Calculations on a neutral tin vacancy (V_Sn) (next to 6 Pt) in Sn2CuPt (P-6m2) (32-atom cell) with DFT (PBEsol) yield a mean outward NN displacement Δr around the defect of 0.033 Å and a largest atomic shift in the host crystal of 0.074 Å.
With DFT (PBEsol), we obtain for a neutral nitrogen vacancy (V_N) (next to 1 Mo and 3 Ta) in Mo2WTaN4 (P3m1) (32-atom cell) a mean outward NN displacement Δr around the defect of -0.094 Å and a largest atomic shift in the host crystal of 0.208 Å.
With DFT (PBEsol), we obtain for a neutral hafnium vacancy (V_Hf) (site 1 of 2) in Hf3Sr2BaO9 (P4/mmm) (30-atom cell) a mean outward NN displacement Δr around the defect of 0.058 Å and a largest atomic shift in the host crystal of 0.228 Å.
With DFT (PBE), we obtain for a neutral Sb-on-Ga antisite in GaBSb2 (P-4m2) (64-atom cell) a mean outward NN displacement Δr around the defect of 0.228 Å and a largest atomic shift in the host crystal of 0.229 Å.
Calculations on a neutral aluminum antisite on the silicon site (Al_Si) (site 2 of 2) in AlSi2TaO8 (I-4m2) (24-atom cell) with DFT-LDA yield a mean outward NN displacement Δr around the defect of 0.089 Å and a largest atomic shift in the host crystal of 0.096 Å.
With DFT (PBE), we obtain for a neutral niobium antisite on the molybdenum site (Nb_Mo) in MoW2Nb (C2/m) (32-atom cell) a mean outward NN displacement Δr around the defect of 0.019 Å and a largest atomic shift in the host crystal of 0.022 Å.
With DFT (PBEsol), we obtain for a neutral Al vacancy (site 3 of 4) in InGa3Al2P2As4 (P1) (24-atom cell) a mean outward NN displacement Δr around the defect of -0.198 Å and a largest atomic shift in the host crystal of 0.363 Å.
With DFT (PBEsol), we obtain for a neutral P-on-Sb antisite in In3P2Sb (P3m1) (24-atom cell) a mean outward NN displacement Δr around the defect of -0.179 Å and a largest atomic shift in the host crystal of 0.220 Å.
Calculations on a neutral silicon vacancy (V_Si) (site 1 of 2) in ordered Ba0.5Sr0.5Si2 (I-4m2) (30-atom cell) with DFT (PBEsol) yield a mean outward NN displacement Δr around the defect of 0.140 Å and a largest atomic shift in the host crystal of 0.181 Å.
With DFT (PBEsol), we obtain for a neutral phosphorus antisite on the gallium site (P_Ga) (site 1 of 2) in AlGaIn2P4 (Cm) (32-atom cell) a mean outward NN displacement Δr around the defect of -0.052 Å and a largest atomic shift in the host crystal of 0.141 Å.
With DFT (PBEsol), we obtain for a neutral titanium antisite on the silicon site (Ti_Si) (site 4 of 4) in TiSiC2 (P3m1) (48-atom cell) a mean outward NN displacement Δr around the defect of 0.101 Å and a largest atomic shift in the host crystal of 0.107 Å.
With DFT (PBE), we obtain for a neutral silicon vacancy (V_Si) in Ge2SiN4 (Cc) (28-atom cell) a mean outward NN displacement Δr around the defect of 0.133 Å and a largest atomic shift in the host crystal of 0.245 Å.
Calculations on a neutral Mo vacancy (site 2 of 2) in WMo3N4 (P-6m2) (32-atom cell) with DFT (PBE) yield a mean outward NN displacement Δr around the defect of 0.003 Å and a largest atomic shift in the host crystal of 0.103 Å.
Calculations on a neutral tellurium antisite on the cadmium site (Te_Cd) (next to 3 Se and 1 Te) in ordered CdSe0.5Te0.5 (R3m) (28-atom cell) with DFT (PBEsol) yield a mean outward NN displacement Δr around the defect of 0.136 Å and a largest atomic shift in the host crystal of 0.229 Å.
With rev-vdW-DF2, we obtain for a neutral tellurium vacancy (V_Te) (site 2 of 4) in ordered W0.25Mo0.75Te2 (Pmm2) (24-atom cell) a mean outward NN displacement Δr around the defect of -0.147 Å and a largest atomic shift in the host crystal of 0.191 Å.
With DFT (PBE), we obtain for a neutral scandium vacancy (V_Sc) (site 1 of 2) in Sc2GaLaO6 (R3) (40-atom cell) a mean outward NN displacement Δr around the defect of 0.168 Å and a largest atomic shift in the host crystal of 0.468 Å.
With DFT (PBE), we obtain for a neutral Si vacancy in YAlSi (Cmcm) (36-atom cell) a mean outward NN displacement Δr around the defect of -0.015 Å and a largest atomic shift in the host crystal of 0.069 Å.
With DFT (PBEsol), we obtain for a neutral aluminum vacancy (V_Al) (site 5 of 6) in Al3CoTi2 (Pmm2) (48-atom cell) a mean outward NN displacement Δr around the defect of -0.109 Å and a largest atomic shift in the host crystal of 0.461 Å.
Calculations on a neutral lithium vacancy (V_Li) (13-fold site) in Li15Si4 (I-43d) (38-atom cell) with DFT (PBEsol) yield a mean outward NN displacement Δr around the defect of -0.050 Å and a largest atomic shift in the host crystal of 0.405 Å.
Calculations on a neutral Mg vacancy in MgAu2SiO4 (P-3m1) (32-atom cell) with DFT (PBE) yield a mean outward NN displacement Δr around the defect of 0.024 Å and a largest atomic shift in the host crystal of 0.058 Å.
With r2SCAN meta-GGA, we obtain for a neutral B vacancy in calcite-type InBO3 (R-3c) (40-atom cell) a mean outward NN displacement Δr around the defect of -0.050 Å and a largest atomic shift in the host crystal of 0.050 Å.
Calculations on a neutral antimony vacancy (V_Sb) in CuAu-I-type GaSb0.5As0.5 (32-atom cell) with DFT (PBEsol) yield a mean outward NN displacement Δr around the defect of -0.512 Å and a largest atomic shift in the host crystal of 0.704 Å.
With DFT (PBEsol), we obtain for a neutral Li vacancy in Li2SnN2 (P-3m1) (45-atom cell) a mean outward NN displacement Δr around the defect of -0.084 Å and a largest atomic shift in the host crystal of 0.291 Å.
Calculations on a neutral Cu vacancy (6-fold site) in Ba2YCu3O8 (P4/mmm) (28-atom cell) with r2SCAN meta-GGA yield a mean outward NN displacement Δr around the defect of 0.167 Å and a largest atomic shift in the host crystal of 0.280 Å.